Relaxed structures from a DFT study of these cases:
- Si on Ga's site with added H near the interface of Si3N4 on the polar faces of Al0.25Ga0.75N
- Si on Ga's site near the interface of Si3N4 on the polar faces of Al0.25Ga0.75N

They can include metastable forms and reference structures, such as a clean host or a free molecule. Learned potentials proposed many of the starting structures, and made any amorphous part.

A periodic cell (Al20Ga54H22N146Si51, charge +1, net moment 1 μB), relaxed in r2SCAN:
293
Lattice="11.4786 0 0 -0.4415 11.4701 0 -0.3003 -0.2072 23.7841" pbc="T T T"
H 7.213 10.325 0.019
N 10.185 1.2 0.475
N 0.032 6.626 0.543
N 9.167 4.405 0.684
N 6.976 1.982 0.789
N 3.821 2.713 0.84
N 0.74 3.518 0.841
N 6.078 5.027 0.772
N 2.11 8.896 0.836
N 10.545 9.678 0.813
N 4.292 11.078 0.782
N 1.621 0.416 0.949
N 8.285 7.367 0.914
N 5.223 8.04 0.908
N 3.085 5.802 0.956
N 7.445 10.421 0.999
Ga 8.73 2.496 1.231
Ga 10.123 7.851 1.313
Al 9.227 10.968 1.292
Ga 6.518 0.281 1.422
Ga 3.345 0.893 1.433
Al 0.389 1.677 1.351
Ga 5.673 3.19 1.394
Ga 10.942 4.869 1.397
Ga 7.823 5.567 1.44
Al 4.749 6.267 1.447
Ga 1.776 7.048 1.371
Al 0.823 10.186 1.398
Ga 2.565 4.092 1.455
Ga 6.967 8.63 1.531
Ga 3.883 9.33 1.491
N 8.769 2.514 3.248
N 9.201 10.938 3.218
N 0.339 1.753 3.273
N 10.947 4.843 3.313
N 10.079 7.835 3.281
N 0.838 10.074 3.315
N 6.501 0.207 3.371
N 3.466 0.952 3.387
N 5.638 3.319 3.357
N 2.555 4.054 3.408
N 7.804 5.543 3.366
N 4.803 6.328 3.373
N 1.714 7.113 3.375
N 6.921 8.61 3.445
N 3.87 9.319 3.421
Ga 1.66 0.441 3.908
Ga 10.074 1.243 3.923
Ga 6.976 2.015 3.919
Ga 9.182 4.283 3.941
Al 3.02 5.828 3.917
Ga 10.521 9.646 3.888
Ga 7.427 10.432 3.945
Ga 3.88 2.752 3.984
Ga 0.785 3.516 3.961
Al 6.064 5.054 3.966
Ga -0.053 6.607 3.979
Ga 8.306 7.338 3.957
Al 5.187 8.077 4.007
Al 2.11 8.857 3.99
Ga 4.318 11.142 4.027
N 10.499 9.646 5.845
N 1.66 0.447 5.903
N 10.072 1.226 5.886
N 6.963 1.957 5.895
N 3.865 2.745 5.932
N 0.749 3.543 5.922
N 9.229 4.296 5.897
N 6.077 5.04 5.855
N 2.967 5.847 5.851
N -0.059 6.562 5.944
N 8.303 7.356 5.905
N 5.152 8.131 5.893
N 2.122 8.861 5.906
N 7.389 10.453 5.907
N 4.339 11.127 5.984
Al 6.516 0.216 6.514
Ga 0.359 1.74 6.549
Ga 8.734 2.497 6.499
Ga 5.642 3.254 6.524
Ga 2.544 4.052 6.519
Al 10.956 4.802 6.514
Ga 7.845 5.547 6.478
Ga 4.744 6.316 6.511
Al 1.696 7.099 6.492
Ga 10.079 7.87 6.476
Ga 6.939 8.641 6.479
Al 3.855 9.37 6.524
Ga 0.777 10.138 6.522
Ga 9.176 10.915 6.474
Ga 3.424 0.958 6.558
N 6.519 0.213 8.421
N 8.744 2.479 8.448
N 10.964 4.816 8.414
N 7.81 5.549 8.417
N 1.701 7.115 8.389
N 6.902 8.622 8.426
N 3.854 9.336 8.42
N 3.372 0.976 8.524
N 0.39 1.703 8.525
N 5.607 3.274 8.485
N 2.585 4.009 8.484
N 4.799 6.311 8.473
N 10.084 8.02 8.45
N 9.244 10.832 8.453
N 0.618 10.145 8.579
Ga 9.181 4.305 9.023
Al 6.082 5.026 9.045
Ga -0.052 6.62 9.018
Ga 8.258 7.355 8.993
Al 5.175 8.086 9.021
Si 10.434 9.663 9.025
Ga 10.079 1.224 9.094
Ga 6.959 1.996 9.089
Al 3.869 2.75 9.097
Ga 0.82 3.525 9.136
Ga 2.997 5.815 9.1
Ga 7.378 10.392 9.063
Ga 4.281 11.134 9.07
Al 1.663 0.448 9.191
Ga 2.098 8.863 9.162
N 10.168 9.651 10.791
N 9.191 4.314 10.943
N 6.112 4.993 10.938
N -0.021 6.66 10.936
N 8.291 7.337 10.892
N 5.209 8.072 10.904
N 10.057 1.277 11.037
N 3.902 2.79 10.993
N 2.944 5.855 11.047
N 7.338 10.41 11.014
N 4.242 11.057 11.009
N 1.709 0.496 11.09
N 7.034 1.983 11.061
N 0.804 3.498 11.131
N 2.217 8.829 11.117
H -0.429 9.938 11.28
Ga 10.966 4.87 11.528
Ga 10.033 7.827 11.549
Ga 6.419 0.185 11.597
Al 8.782 2.586 11.573
Ga 5.664 3.233 11.636
Ga 7.834 5.596 11.589
Ga 4.771 6.266 11.565
Ga 6.966 8.578 11.554
Al 3.97 9.26 11.622
Ga 3.486 1.016 11.705
Al 0.348 1.702 11.669
Al 1.668 7.106 11.699
Ga 8.988 11.062 11.712
Ga 2.594 4.068 11.793
Ga 1.222 10.216 12.159
H 0.218 1.534 13.242
H 3.688 1.131 13.28
N 6.097 0.015 13.431
N 8.967 2.951 13.374
N 10.818 5.228 13.45
N 10.012 7.857 13.444
N 7.005 8.285 13.44
N 8.108 5.784 13.492
N 5.043 6.093 13.455
N 1.415 7.208 13.568
N 4.123 8.658 13.571
N 5.589 3.135 13.733
N 2.965 4.284 13.662
N 9.033 -0.02 13.767
H 6.563 3.391 13.939
H 0.012 4.566 13.876
Si 9.174 4.574 13.935
Si 8.424 7.435 13.998
H 4.318 9.593 13.967
N 1.84 9.883 13.987
Si -0.194 6.879 14.114
Si 5.533 7.596 14.056
Si 4.57 4.651 14.223
H 0.463 2.661 14.289
H 9.347 10.952 14.292
Si 2.476 8.316 14.383
Si 5.636 1.35 14.475
Si 6.971 11.178 14.483
Si 8.868 1.725 14.555
N 0.568 3.401 14.996
N 7.298 1.381 15.139
Si 2.189 3.904 15.13
Si 0.981 10.606 15.192
N 1.555 0.816 15.397
N 10.735 10.62 15.54
N 9.222 4.312 15.597
N 10.125 1.824 15.75
N 3.396 2.749 15.713
N 8.499 7.878 15.702
N 4.69 0.479 15.79
N 5.73 7.645 15.767
N 6.61 10.179 15.791
N -0.37 6.808 15.863
Si 10.638 3.451 16.027
N 4.724 4.847 15.952
Si -0.078 0.792 16.136
N 2.853 8.004 16.059
Si 3.053 1.192 16.16
H 9.055 5.098 16.213
N 1.964 5.256 16.254
Si 7.067 8.594 16.303
Si 9.823 7.593 16.756
Si 4.424 7.915 16.782
N 1.328 10.024 16.822
Si 5.294 10.867 16.793
Si 4.56 3.358 16.854
H 6.455 2.087 16.95
Si 0.511 5.756 17.007
Si 3.457 5.404 17.066
Si -0.337 10.192 17.18
N 4.282 9.569 17.401
N 11.085 4.209 17.467
Si 2.552 9.147 17.497
N 5.72 2.381 17.598
H 6.826 6.041 17.692
N 2.62 1.358 17.803
N 10.314 8.915 17.807
N -0.137 0.316 17.863
N 9.412 6.433 17.939
N 6.871 0.125 18.042
N 4.096 6.69 17.98
N 7.106 8.768 18.015
N 3.506 4.011 18.063
H 2.076 0.612 18.208
N 0.621 6.747 18.447
H 8.746 2.139 18.522
Si 7.941 5.989 18.65
Si 7.387 10.361 18.748
Si 2.685 2.739 18.803
Si 10.073 3.884 18.91
Si 5.93 1.279 19.024
N 9.654 2.205 18.977
N 8.366 4.427 19.203
Si 10.58 6.51 19.228
N 2.139 8.832 19.221
Si 10.371 0.684 19.279
N 8.992 10.669 19.371
Si 10.121 9.292 19.51
Si 6.514 8.124 19.582
Si 4.292 6.271 19.699
N 4.99 -0.065 19.821
N 1.307 3.024 19.829
Si 1.619 7.258 19.812
N 10.942 4.976 19.935
N 3.823 2.303 19.989
N 5.439 4.898 20.038
N 2.577 5.851 20.143
N 7.51 6.858 20.104
N 4.91 7.921 20.145
N 6.414 2.474 20.248
N 9.912 7.765 20.179
N 6.65 9.752 20.182
Si 7.119 4.047 20.302
N 2.152 0.314 20.372
Si 1.135 4.648 20.477
N -0.014 9.884 20.461
Si 1.732 10.057 20.451
Si 4.907 3.365 20.628
Si 3.784 0.742 20.658
Si 4.793 9.733 20.671
Si 1.135 1.591 20.912
N 10.994 0.934 21
H -0.373 10.702 20.971
Si 8.704 7.369 21.328
N 0.714 7.363 21.427
H 0.175 8.228 21.384
N 3.149 9.874 21.547
Si 7.272 10.091 21.781
N 8.372 0.281 22.012
N 7.348 4.325 22.044
N 0.778 4.824 22.191
N 9.551 6.024 22.221
N 8.217 8.742 22.184
H 7.562 0.831 22.325
N 4.077 0.943 22.339
N 4.508 3.648 22.28
N 5.541 10.149 22.275
Si 9.808 1.257 22.368
N 1.667 2.291 22.402
N 10.106 3.035 22.38
H 5.472 6.148 22.403
Si -0.16 6.236 22.503
Si 8.957 4.404 22.692
Si 5.762 4.755 22.799
Si 4.054 10.828 22.816
Si 3.42 2.412 22.901
Si 0.368 3.345 22.899
H 1.888 8.665 23.598
H 10.188 9.444 23.572
H 7.925 7.32 23.686
H 4.948 7.89 23.67

A periodic cell (Al20Ga54H22N146Si51), relaxed in r2SCAN:
293
Lattice="11.4786 0 0 -0.4415 11.4701 0 -0.3003 -0.2072 23.7841" pbc="T T T"
H 7.207 10.328 0.014
N 10.187 1.199 0.472
N 0.033 6.625 0.54
N 9.167 4.404 0.68
N 6.976 1.981 0.778
N 3.821 2.712 0.837
N 0.741 3.516 0.838
N 6.079 5.027 0.768
N 2.111 8.896 0.827
N 10.546 9.677 0.804
N 4.294 11.077 0.78
N 1.623 0.415 0.936
N 3.088 5.803 0.941
N 8.285 7.367 0.908
N 5.223 8.04 0.899
N 7.445 10.421 0.992
Ga 8.729 2.496 1.23
Al 0.392 1.676 1.348
Ga 10.123 7.85 1.309
Al 9.228 10.966 1.286
Ga 6.519 0.282 1.42
Ga 3.345 0.892 1.431
Ga 5.675 3.189 1.392
Ga 10.943 4.867 1.393
Ga 7.823 5.567 1.437
Al 4.749 6.267 1.443
Ga 1.78 7.048 1.366
Al 0.824 10.186 1.391
Ga 2.567 4.095 1.451
Ga 6.966 8.63 1.524
Ga 3.884 9.329 1.487
N 8.768 2.517 3.24
N 9.201 10.939 3.208
N 0.341 1.754 3.264
N 10.947 4.843 3.305
N 10.079 7.835 3.273
N 0.84 10.075 3.304
N 6.502 0.21 3.364
N 3.467 0.954 3.38
N 5.64 3.321 3.351
N 2.557 4.058 3.4
N 7.803 5.544 3.36
N 4.803 6.33 3.367
N 1.717 7.114 3.365
N 6.92 8.611 3.435
N 3.871 9.32 3.414
Ga 1.662 0.441 3.909
Ga 10.075 1.245 3.915
Ga 6.976 2.016 3.921
Ga 9.182 4.285 3.939
Al 3.021 5.83 3.921
Ga 10.523 9.648 3.883
Ga 7.426 10.433 3.942
Ga 3.881 2.754 3.982
Ga 0.787 3.518 3.958
Al 6.063 5.056 3.966
Ga -0.05 6.607 3.973
Ga 8.303 7.34 3.953
Al 5.187 8.079 4.007
Al 2.111 8.858 3.987
Ga 4.32 11.143 4.026
N 2.969 5.852 5.848
N 10.5 9.649 5.831
N 1.661 0.451 5.891
N 10.071 1.233 5.868
N 6.963 1.96 5.891
N 3.866 2.751 5.923
N 0.751 3.549 5.911
N 9.229 4.3 5.89
N 6.076 5.044 5.851
N -0.054 6.562 5.929
N 8.298 7.358 5.893
N 5.152 8.135 5.889
N 2.123 8.865 5.897
N 7.387 10.455 5.896
N 4.342 11.128 5.976
Al 6.518 0.217 6.519
Ga 0.359 1.745 6.542
Ga 8.735 2.5 6.5
Ga 5.642 3.258 6.529
Ga 2.545 4.057 6.522
Al 10.957 4.805 6.511
Ga 7.845 5.55 6.481
Ga 4.745 6.322 6.518
Al 1.696 7.106 6.496
Ga 10.078 7.867 6.46
Ga 6.939 8.645 6.486
Al 3.852 9.374 6.529
Ga 0.779 10.142 6.527
Ga 9.175 10.921 6.462
Ga 3.427 0.962 6.556
N 6.525 0.214 8.421
N 8.745 2.483 8.443
N 10.962 4.823 8.405
N 7.81 5.553 8.414
N 1.699 7.125 8.386
N 10.08 8.009 8.412
N 6.902 8.63 8.429
N 3.849 9.343 8.419
N 9.242 10.842 8.421
N 3.383 0.984 8.506
N 0.387 1.716 8.501
N 5.609 3.281 8.483
N 2.587 4.017 8.48
N 4.799 6.321 8.475
N 0.614 10.155 8.557
Ga 9.182 4.308 9.026
Al 6.081 5.034 9.049
Ga -0.053 6.627 9.018
Ga 8.26 7.361 8.998
Al 5.17 8.1 9.035
Si 10.426 9.657 8.987
Ga 10.085 1.224 9.092
Ga 6.961 1.998 9.095
Al 3.869 2.755 9.104
Ga 0.82 3.53 9.136
Ga 2.992 5.827 9.108
Ga 7.393 10.399 9.079
Ga 4.281 11.139 9.075
Al 1.669 0.471 9.194
Ga 2.089 8.877 9.198
N 10.13 9.61 10.706
N 9.189 4.314 10.945
N 6.111 5.004 10.937
N -0.026 6.667 10.934
N 8.284 7.334 10.896
N 5.201 8.093 10.915
N 1.732 0.591 11.043
N 10.068 1.282 11.03
N 3.913 2.805 10.995
N 7.368 10.422 11.028
N 4.253 11.066 11.007
N 7.038 1.988 11.062
N 0.801 3.527 11.118
N 2.942 5.864 11.052
N 2.195 8.842 11.129
H -0.492 9.925 11.252
Ga 10.966 4.883 11.525
Ga 10.034 7.845 11.543
Ga 6.433 0.181 11.596
Al 8.791 2.579 11.575
Ga 5.668 3.24 11.636
Ga 7.832 5.597 11.591
Ga 4.767 6.281 11.566
Ga 6.965 8.592 11.558
Al 3.926 9.278 11.632
Ga 3.473 1.009 11.69
Al 0.37 1.714 11.655
Al 1.665 7.135 11.701
Ga 9.064 11.041 11.727
Ga 2.593 4.073 11.785
Ga 0.968 10.216 12.306
H 0.231 1.633 13.234
H 3.783 1.157 13.276
N 6.101 -0.006 13.429
N 8.964 2.946 13.379
N 10.005 7.839 13.443
N 7.007 8.277 13.445
N 10.818 5.225 13.453
N 8.101 5.773 13.498
N 5.044 6.087 13.456
N 1.416 7.215 13.581
N 4.13 8.64 13.585
N 5.588 3.138 13.73
N 2.96 4.279 13.664
N 9.029 -0.011 13.793
H 6.56 3.389 13.948
H 0.013 4.562 13.871
Si 9.174 4.567 13.934
Si 8.422 7.424 13.997
H 4.319 9.579 13.974
Si -0.194 6.879 14.113
Si 5.534 7.589 14.057
N 1.916 9.888 14.066
Si 4.568 4.645 14.218
H 0.456 2.671 14.278
H 9.348 10.956 14.299
Si 5.603 1.335 14.446
Si 2.487 8.316 14.405
Si 6.968 11.182 14.489
Si 8.856 1.719 14.561
N 0.566 3.396 15.007
N 7.275 1.384 15.135
Si 2.187 3.897 15.131
Si 0.997 10.593 15.22
N 1.547 0.81 15.411
N 9.223 4.309 15.6
N 10.744 10.604 15.566
N 3.393 2.742 15.716
N 8.5 7.873 15.706
N 4.684 0.469 15.793
N 10.116 1.818 15.761
N 5.733 7.635 15.773
N 6.608 10.175 15.796
N -0.368 6.806 15.869
Si 10.637 3.443 16.029
N 4.723 4.839 15.951
Si -0.084 0.782 16.136
N 2.855 7.978 16.09
Si 3.049 1.183 16.161
H 9.063 5.1 16.21
N 1.964 5.245 16.265
Si 7.067 8.59 16.3
Si 9.826 7.593 16.758
Si 4.431 7.904 16.793
Si 5.289 10.86 16.788
H 6.441 2.066 16.933
Si 4.559 3.349 16.851
N 1.336 10.034 16.868
Si 0.512 5.751 17.008
Si 3.461 5.399 17.067
Si -0.33 10.192 17.202
N 4.289 9.559 17.412
N 11.081 4.204 17.472
Si 2.559 9.134 17.506
N 5.722 2.373 17.596
H 6.827 6.038 17.694
N 2.626 1.352 17.809
N 10.317 8.909 17.82
N -0.142 0.317 17.876
N 9.413 6.433 17.944
N 6.876 0.119 18.044
N 4.113 6.676 17.991
N 7.109 8.761 18.018
N 3.512 4.004 18.067
H 2.076 0.607 18.208
H 8.752 2.135 18.509
N 0.624 6.739 18.454
Si 7.943 5.987 18.65
Si 7.389 10.354 18.748
Si 2.685 2.735 18.802
Si 10.071 3.88 18.911
Si 5.938 1.273 19.018
N 9.645 2.201 18.991
N 8.364 4.424 19.203
Si 10.581 6.506 19.23
N 2.149 8.819 19.236
Si 10.367 0.68 19.283
N 8.99 10.663 19.382
Si 10.121 9.287 19.517
Si 6.514 8.119 19.582
Si 4.295 6.263 19.703
N 4.992 -0.065 19.822
N 1.301 3.018 19.826
Si 1.622 7.248 19.817
N 10.938 4.971 19.939
N 3.81 2.306 20.004
N 5.442 4.893 20.045
N 2.579 5.841 20.149
N 7.511 6.854 20.106
N 6.411 2.469 20.246
N 9.915 7.759 20.187
N 4.912 7.916 20.154
N 6.649 9.748 20.183
Si 7.117 4.043 20.3
N 2.153 0.306 20.376
Si 1.133 4.641 20.476
N -0.012 9.877 20.469
Si 1.734 10.049 20.455
Si 4.906 3.36 20.629
Si 3.784 0.741 20.657
Si 4.795 9.729 20.671
Si 1.135 1.586 20.91
N 10.995 0.929 21.005
H -0.369 10.699 20.973
Si 8.703 7.364 21.328
N 0.717 7.357 21.434
H 0.18 8.224 21.389
N 3.152 9.87 21.552
Si 7.273 10.088 21.779
N 8.373 0.278 22.014
N 7.35 4.319 22.042
N 0.777 4.819 22.19
N 9.55 6.02 22.222
N 8.217 8.738 22.184
H 7.566 0.823 22.339
N 4.078 0.941 22.339
N 4.51 3.645 22.281
N 5.544 10.149 22.276
Si 9.809 1.254 22.369
N 1.668 2.289 22.399
N 10.106 3.032 22.379
H 5.475 6.145 22.4
Si -0.161 6.231 22.503
Si 8.957 4.399 22.69
Si 5.764 4.752 22.797
Si 4.056 10.827 22.816
Si 3.421 2.41 22.899
Si 0.368 3.341 22.897
H 1.892 8.663 23.589
H 10.188 9.442 23.563
H 7.925 7.319 23.68
H 4.947 7.889 23.662

A periodic cell (Al20Ga54H22N146Si51, charge +2), relaxed in HSE06:
293
Lattice="11.4786 0 0 -0.4415 11.4701 0 -0.3003 -0.2072 23.7841" pbc="T T T"
H 7.239 10.318 0.026
N 10.186 1.2 0.478
N 0.029 6.626 0.539
N 9.166 4.405 0.684
N 6.978 1.98 0.819
N 3.821 2.711 0.84
N 0.741 3.518 0.843
N 6.077 5.025 0.772
N 10.547 9.678 0.831
N 4.293 11.073 0.778
N 8.288 7.367 0.921
N 5.225 8.038 0.923
N 2.108 8.896 0.852
N 1.623 0.414 0.978
N 3.084 5.801 0.992
N 7.449 10.417 1.009
Ga 8.733 2.495 1.235
Ga 10.124 7.85 1.319
Al 9.23 10.968 1.303
Ga 6.52 0.273 1.425
Ga 3.352 0.891 1.435
Al 0.39 1.677 1.357
Ga 5.672 3.192 1.397
Ga 10.942 4.868 1.393
Ga 7.821 5.567 1.439
Ga 1.771 7.049 1.375
Al 0.823 10.185 1.419
Ga 2.564 4.085 1.461
Al 4.751 6.264 1.457
Ga 6.97 8.626 1.541
Ga 3.884 9.327 1.497
N 9.203 10.935 3.232
N 0.338 1.752 3.283
N 8.774 2.511 3.257
N 10.948 4.841 3.315
N 10.081 7.831 3.292
N 0.84 10.07 3.336
N 6.503 0.201 3.38
N 3.472 0.949 3.394
N 5.64 3.316 3.365
N 2.556 4.045 3.416
N 7.808 5.539 3.37
N 4.809 6.325 3.385
N 1.712 7.111 3.384
N 3.874 9.317 3.43
N 6.926 8.607 3.458
Ga 1.665 0.441 3.901
Ga 10.076 1.24 3.928
Ga 6.979 2.011 3.913
Ga 9.186 4.28 3.942
Al 3.022 5.823 3.906
Ga 10.52 9.64 3.892
Ga 7.428 10.43 3.95
Ga 3.884 2.748 3.988
Ga 0.784 3.517 3.961
Al 6.069 5.049 3.969
Ga -0.052 6.602 3.983
Ga 8.308 7.332 3.961
Al 5.191 8.073 4.01
Al 2.116 8.85 3.993
Ga 4.322 11.138 4.032
N 1.664 0.444 5.91
N 10.076 1.219 5.899
N 6.967 1.952 5.9
N 3.868 2.738 5.943
N 0.751 3.537 5.929
N 9.232 4.291 5.904
N 6.084 5.034 5.861
N 2.972 5.838 5.851
N 8.31 7.351 5.915
N 5.159 8.124 5.9
N 2.127 8.854 5.915
N 10.501 9.641 5.856
N 7.395 10.449 5.918
N -0.058 6.558 5.955
N 4.341 11.123 5.996
Al 6.521 0.211 6.514
Ga 0.362 1.735 6.546
Ga 8.736 2.492 6.497
Ga 5.647 3.248 6.52
Ga 2.546 4.046 6.512
Al 10.959 4.795 6.515
Ga 7.851 5.543 6.479
Ga 4.748 6.307 6.5
Al 1.701 7.088 6.484
Ga 10.084 7.866 6.48
Ga 6.945 8.635 6.475
Al 3.863 9.362 6.519
Ga 0.781 10.133 6.501
Ga 9.18 10.909 6.478
Ga 3.426 0.953 6.558
N 6.52 0.205 8.43
N 10.97 4.808 8.421
N 7.819 5.547 8.423
N 1.707 7.102 8.389
N 6.912 8.616 8.428
N 3.863 9.325 8.425
N 3.369 0.964 8.543
N 0.393 1.692 8.538
N 8.746 2.473 8.452
N 5.611 3.267 8.487
N 2.587 4.002 8.484
N 4.805 6.299 8.468
N 10.093 8.021 8.472
N 9.252 10.821 8.472
N 0.627 10.131 8.576
Ga 9.184 4.298 9.019
Al 6.09 5.02 9.04
Ga -0.045 6.609 9.015
Ga 8.266 7.352 8.992
Al 5.191 8.068 9.004
Si 10.447 9.66 9.024
Ga 10.077 1.22 9.093
Ga 6.961 1.991 9.085
Al 3.873 2.748 9.085
Ga 0.826 3.517 9.131
Ga 3.008 5.804 9.09
Ga 2.106 8.848 9.123
Ga 7.38 10.383 9.06
Ga 4.287 11.123 9.06
Al 1.655 0.427 9.165
N 10.281 9.702 10.842
N 9.198 4.313 10.941
N 6.129 4.987 10.938
N -0.007 6.648 10.936
N 8.334 7.36 10.893
N 5.237 8.044 10.89
N 10.049 1.277 11.038
N 3.9 2.783 10.99
N 2.957 5.847 11.041
N 7.349 10.401 11.018
N 4.232 11.036 11.014
N 1.655 0.408 11.11
N 7.029 1.974 11.059
N 0.813 3.479 11.134
N 2.223 8.816 11.106
H -0.316 10.14 11.091
Ga 10.969 4.859 11.528
Ga 6.424 0.181 11.604
Al 8.775 2.591 11.57
Ga 5.674 3.232 11.636
Ga 7.856 5.606 11.582
Ga 4.785 6.246 11.565
Ga 10.077 7.84 11.559
Ga 6.986 8.568 11.555
Al 4.019 9.219 11.595
Ga 3.505 1.036 11.688
Al 0.322 1.704 11.674
Al 1.675 7.075 11.699
Ga 8.974 11.078 11.726
Ga 2.594 4.068 11.799
Ga 1.524 10.273 12.112
H 0.223 1.465 13.24
H 3.558 1.064 13.266
N 6.095 0.048 13.439
N 8.966 2.954 13.369
N 10.819 5.222 13.448
N 10.018 7.862 13.448
N 6.999 8.279 13.437
N 8.117 5.79 13.483
N 5.04 6.089 13.455
N 1.408 7.191 13.559
N 4.103 8.663 13.555
N 5.583 3.131 13.74
N 2.962 4.288 13.662
N 9.03 -0.011 13.77
H 6.555 3.394 13.94
H 0.006 4.561 13.884
Si 9.177 4.576 13.929
N 1.723 9.855 13.923
Si 8.423 7.435 14
H 4.309 9.592 13.954
Si -0.203 6.867 14.117
Si 5.528 7.591 14.054
Si 4.562 4.649 14.232
H 0.472 2.651 14.313
H 9.336 10.968 14.312
Si 2.457 8.301 14.366
Si 5.66 1.372 14.506
Si 6.968 11.192 14.49
Si 8.875 1.738 14.56
N 0.57 3.404 14.998
Si 2.189 3.916 15.136
N 7.31 1.389 15.154
Si 0.95 10.616 15.183
N 1.558 0.816 15.393
N 10.719 10.642 15.535
N 9.221 4.311 15.588
N 10.134 1.835 15.745
N 3.394 2.759 15.707
N 8.491 7.88 15.699
N 4.691 0.494 15.785
N 5.721 7.654 15.759
N 6.603 10.185 15.787
N -0.38 6.804 15.858
Si 10.638 3.461 16.027
N 4.71 4.852 15.956
N 2.845 8.025 16.033
Si -0.076 0.805 16.147
Si 3.054 1.203 16.161
H 9.042 5.087 16.211
N 1.953 5.266 16.254
Si 7.059 8.6 16.3
Si 9.816 7.59 16.757
Si 4.414 7.926 16.773
N 1.31 10.01 16.786
Si 5.292 10.875 16.797
Si 4.548 3.364 16.86
H 6.449 2.092 16.964
Si 0.496 5.758 17.011
Si 3.443 5.409 17.069
Si -0.351 10.196 17.173
N 4.265 9.578 17.381
N 11.078 4.22 17.465
Si 2.54 9.152 17.485
N 5.701 2.379 17.596
H 6.822 6.051 17.696
N 2.606 1.372 17.795
N 10.303 8.917 17.797
N -0.134 0.317 17.861
N 9.411 6.431 17.939
N 6.85 0.131 18.042
N 4.075 6.707 17.969
N 7.093 8.777 18.01
N 3.498 4.018 18.065
H 2.066 0.626 18.206
N 0.611 6.757 18.439
H 8.725 2.154 18.594
Si 7.94 5.995 18.654
Si 7.375 10.37 18.744
Si 2.687 2.741 18.81
Si 10.07 3.895 18.911
Si 5.902 1.289 19.029
N 9.666 2.215 18.969
N 8.366 4.434 19.208
Si 10.577 6.518 19.231
N 2.129 8.841 19.203
Si 10.372 0.69 19.282
N 8.986 10.679 19.355
Si 10.111 9.3 19.501
Si 6.51 8.129 19.578
Si 4.285 6.28 19.693
N 4.987 -0.068 19.82
N 1.318 3.033 19.838
Si 1.609 7.263 19.8
N 10.946 4.983 19.932
N 3.843 2.289 19.972
N 5.43 4.906 20.042
N 2.57 5.862 20.133
N 7.505 6.862 20.102
N 4.904 7.93 20.131
N 6.413 2.487 20.241
N 9.9 7.775 20.174
N 6.648 9.756 20.178
Si 7.112 4.063 20.304
N 2.146 0.322 20.361
N -0.018 9.891 20.44
Si 1.727 10.065 20.436
Si 1.137 4.66 20.479
Si 4.907 3.366 20.628
Si 3.779 0.731 20.661
Si 4.791 9.74 20.665
Si 1.134 1.599 20.913
N 10.995 0.937 21.002
H -0.375 10.705 20.956
Si 8.695 7.372 21.326
N 0.698 7.36 21.405
H 0.152 8.22 21.354
N 3.146 9.89 21.529
Si 7.269 10.089 21.778
N 8.377 0.275 22.018
N 7.344 4.331 22.044
N 0.775 4.826 22.191
N 9.545 6.026 22.216
N 8.205 8.739 22.185
H 7.566 0.832 22.302
N 4.068 0.942 22.34
N 4.503 3.643 22.277
N 5.537 10.15 22.266
Si 9.81 1.255 22.375
N 1.665 2.292 22.405
N 10.104 3.033 22.387
H 5.452 6.144 22.404
Si -0.17 6.234 22.494
Si 8.954 4.405 22.693
Si 5.756 4.753 22.797
Si 4.052 10.828 22.811
Si 3.417 2.411 22.901
Si 0.364 3.346 22.9
H 1.878 8.676 23.615
H 10.198 9.451 23.592
H 7.931 7.325 23.696
H 4.953 7.881 23.687
